Simulation summary

crystal  case  functional  e²qQ/h for ⁶⁹Ga [MHz]  net unpaired spin inside the atomic Voronoi polyhedron [electrons]
hexagonal gallium(III) nitride  As–Mn complex (As_N–Mn_Ga), charge +1, spin 3/2, about Cs symmetry, nucleus: Ga with 4 N at 1.91 to 1.97 Å, 2.84 Å from the atom with the most spin, mean of 2 alike  PBEsol on HSE06 geometries  -14.8  0.008
β-gallium(III) oxide  Au substitutional on Ga (Au_Ga), charge -1, spin 1/2, on the Ga site with 6 O at a mean 2.00 Å, about C1 symmetry, nucleus: Ga with 4 O at 1.80 to 1.86 Å, 3.37 Å from the atom with the most spin  DD-PBE0 on HSE06 geometries  20.6  0.004